the aqueous cleavage of the Si-C bond of Si(OH)3-C≡CH (a cluster model of a low-k film, as made or after a plasma) by water (+3 explicit H2O, pure H2O, associative, not the lowest path found) was studied in ωB97M-V/SMD//B3LYP-D4 (remark: this method missed its lab check), where its Gibbs energy barrier at 25 °C (largest rise from the reactants or any minimum reached first) equals 103.5 kJ/mol.

Within PBEsol ΔSCF on r²SCAN+rVV10 geometries, a Cl atom (in Cl2Hf; bonded to Hf) of the adsorbed product of the step HfCl3* → HfCl2* + Cl* (earlier: HfCl4 dissociates at its bond to Cl) on clean monoclinic HfO2(-111) slab (coverage = 0.76/nm2) (remark: its lab check passed, but had no case like this; the product may have lower forms) is found to have a core-level Cl 2p3/2 binding energy (from the vacuum level of the adsorbate-free surface, calibrated to one measured line) of 203.87 eV.

Within RPBE-D3//r²SCAN+rVV10, Si2H6 on the Si(100)-(2×1):F surface, one F on every dimer atom (coverage 0.85 per nm², reacted: split into SiH4 (unbound) and SiH2F (with F from the surface, on Si), 1 Si-Si and 1 Si-H bonds opened and 1 Si-H bond formed) (remark: not checked against measurements; other products may be lower) is found to have a reactive adsorption energy from the gas (negative if exothermic) of -0.65 eV.

Within rev-vdW-DF2, adsorbed SiI3CH3 on Si-terminated NbSi2(10-12) (remark: this method missed its lab check on binding energies; an adsorbed state has a lower form, perhaps behind a barrier) is found to have a harmonic free energy of adsorption at 10 Pa (200 °C) of 0.58 eV, a harmonic free energy of adsorption at 10 Pa (300 °C) of 0.85 eV and a harmonic free energy of adsorption at 10 Pa (400 °C) of 1.11 eV.

the gas-phase dissociative ionization e⁻ + Si(nBu)Cl2 → Si(nBu)Cl⁺ + Cl + 2 e⁻ was studied in PBE0-D3(BJ)//ωB97X-D3(BJ) (remark: not checked against measurements), where its thermochemical threshold energy at 0 K equals 11.21 eV.

the reaction Ta(CH3NCH2)(N(CH3)2)* → Ta(N(CH3)2)* + CH3NCH2* on N-terminated ε-TaN(10-11) was studied in r²SCAN+rVV10//rev-vdW-DF2 (remark: the same calculation in rev-vdW-DF2 missed its lab check), where its activation barrier from the adsorbed reactant equals 0.92 eV.

Within PBE0-D3(BJ)//ωB97X-D3(BJ), gaseous W(CO)(N2)⁺ (sextet, cation of: carbonyl(dinitrogen)tungsten) is found to have an electronic energy of the quartet relative to the sextet of 0.36 eV.

Within rev-vdW-DF2, the reaction CCOH* → CCO* + H* on Ru(10-11) (remark: not checked against measurements) is found to have a reaction energy (each species adsorbed separately) of -0.66 eV.

Within rev-vdW-DF2//r²SCAN+rVV10, the reaction TiCl3* + F* + SiCl4(g) → TiCl4* + SiFCl3(g) at a top Ti atom (originally bonded to 4 O and 2 F) on fluorinated anatase TiO2(101) carrying 10.3 F/nm² (simulation cell with a 1.16 nm² cross-section parallel to the surface) (remark: not checked against measurements; a state may be metastable) is found to have a reaction energy of the ligand's uptake of -0.20 eV.

SrRh6As4 [P-6m2] (r2SCAN structure) was studied in PBEsol + Boltzmann transport with a constant relaxation time (remark: the same calculation in r2SCAN missed its lab check on Hall coefficients for a constant mean free path; a component's sign depends on the scattering that is assumed), where its ordinary weak-field Hall coefficient at 295 K (negative if electron-like) (field along a) equals -1.61 ×10⁻¹⁰ m³/C, its ordinary weak-field Hall coefficient at 295 K (negative if electron-like) (field along c) equals 0.370 ×10⁻¹⁰ m³/C and its ordinary weak-field Hall coefficient at 295 K (negative if electron-like) (averaged over directions) equals -0.950 ×10⁻¹⁰ m³/C.

Within harmonic transition-state theory on r²SCAN+rVV10//rev-vdW-DF2, Si2H6(ads) → SiH3SiH2(ads) + H(ads) on C54 TiSi2(111) (Si termination, CH3CH(CH3)O precoverage 4.4 nm⁻²) (1.36 nm² of surface per periodic cell) (remark: the same calculation in rev-vdW-DF2 missed its lab check on clean surfaces' barriers; the layer has a lower arrangement that the search missed; the surface itself rearranges; counts from the reactant's rearranged layer; the top may be too high, as its layer is in a higher form than the reactant's; the search may have missed a lower arrangement of the layer; the barrier may be far too high, as the top wasn't joined to the reactant; no saddle, as the path falls straight to the products; further bonds break past the saddle) is found to have a log10 of the reaction probability per collision from the gas (300 °C, if the layer doesn't block it) of -10.8.

Nb_Hf at the 180° domain wall on (010) in polar orthorhombic HfO2 (space group Pca2_1) (same tetragonal distortion in both domains, no polar-layer offset, q = +1, defect at nonpolar parent coordinates (0, 0, 0), 53 Å² of DW per defect, DW motion without O leaving its cation tetrahedron) was studied in LDA on r²SCAN+rVV10 geometries (remark: not checked against measurements), where its barrier for the same area of wall without the defect equals 0.191 eV.